First-principles data

Zn3WN4 in I-42m, -1% biaxial strain in the (100) plane
functional: LDA
E_strain: 1.453 meV/atom
mean in-plane normal stress in the tension-positive convention: -1.995 GPa

K2TeBr4I2 in I4/m, biaxial ε∥ = +1.5%, (001) plane
functional: PET-MAD-S 1.6 (machine-learned potential)
E_strain: 0.801 meV/atom
mean in-plane normal stress in the tension-positive convention: 0.215 GPa

inverse perovskite Sr3SnO, biaxial ε∥ = -1.2%, (001) plane
functional: r2SCAN+SOC
E_strain: 2.765 meV/atom
mean in-plane normal stress in the tension-positive convention: -1.397 GPa

BeMg3SeTeS2 in Cm, +0.8% axial strain in the [010] direction
functional: PBEsol
E_strain: 0.248 meV/atom
axial stress under uniaxial loading (tensile positive): 0.425 GPa

SnGe12Si3 in P3m1, +3% biaxial strain in the (0001) plane
functional: PET-MAD-S 1.6 (machine-learned potential)
E_strain: 17.88 meV/atom
mean in-plane normal stress in the tension-positive convention: 3.955 GPa

GaAlBiSb in Cc, +4.5% shear strain between [001] and [010]
functional: PET-OMat-S (machine-learned potential)
E_strain: 5.170 meV/atom
shear stress component: 1.175 GPa

half-Heusler LiZnAs in F-43m, -1% uniaxial strain along [110]
functional: r2SCAN
E_strain: 0.654 meV/atom
axial stress under uniaxial loading (tensile positive): -1.212 GPa

Lu2CrO6 in I-42m, +3% [110]/[001] shear strain
functional: PBEsol
E_strain: 0.892 meV/atom
shear stress component: 0.747 GPa

RbBe2F5 in C2, +6.75% [001]/[010] shear strain
functional: r2SCAN
E_strain: 3.531 meV/atom
shear stress component: 1.202 GPa

KInO2 in P63/mmc, biaxially strained by +2% in the (11-20) plane, cell otherwise fixed
functional: r2SCAN
E_strain: 7.932 meV/atom
mean in-plane normal stress in the tension-positive convention: 4.177 GPa

GaPSSe3 in P1, biaxial ε∥ = +0.5%, (001) plane
functional: PBEsol
E_strain: 0.066 meV/atom
mean in-plane normal stress in the tension-positive convention: 0.086 GPa

K2Li2TiSe4 in C222, +2.25% [100]/[001] shear strain
functional: PBEsol
E_strain: 0.490 meV/atom
shear stress component: 0.266 GPa

chalcopyrite ZnSnN2 in I-42d, +1% biaxial strain in the (001) plane
functional: AM05
E_strain: 1.465 meV/atom
mean in-plane normal stress in the tension-positive convention: 1.602 GPa

Y2In2AlN5 in R-3m, +1.5% [0001]/[11-20] shear strain
functional: r2SCAN
E_strain: 0.807 meV/atom
shear stress component: 1.375 GPa

WO3 in Pm-3m, +2.4% biaxial strain in the (111) plane
functional: PBEsol
E_strain: 14.23 meV/atom
mean in-plane normal stress in the tension-positive convention: 7.045 GPa

MgCd2Zn2O5 in R3m, biaxial ε∥ = +2%, (10-10) plane
functional: r2SCAN
E_strain: 5.562 meV/atom
mean in-plane normal stress in the tension-positive convention: 3.331 GPa